First-principles data

crystal  symmetry  theory  computed electronic band gap [eV]
BePb2SSe2  P-3m1  DFT-HSE06  0.00